## amorphous Si₃N₄ with surface NH₂ (4.3 nm⁻²) and NH (4.3 nm⁻²), loss peak (mostly the scissor of NH2 bonded to Si; the higher in wavenumber of 2 such) in the infrared difference spectrum (after less before, reacting groups only, field normal to the surface, 20 cm-1 line width) of the step N-H* + Hf(NMe2)4 → N-Hf(NMe2)3* + HNMe2, A_cell = 1.2 nm²
r²SCAN+rVV10 results
remark: not checked against measurements; one small patch, and a learned potential made the glass; the product may have lower forms
IIR lost per cell (one line of equal height): 27 km/mol